Computed values

gaseous CoF(iPr-amd)⁻, anion of: (N,N'-diisopropylacetamidinato)fluorocobalt
functional: ωB97M-V//ωB97X-D3(BJ)
spin multiplicity of the ground state: 3

gaseous RuO(OOH)F3
functional: ωB97M-V//ωB97X-D3(BJ)
ground-state spin multiplicity: 1

gaseous Co((CH3)3CNH)Cl
functional: ωB97M-V//ωB97X-D3(BJ)
ground-state spin multiplicity: 4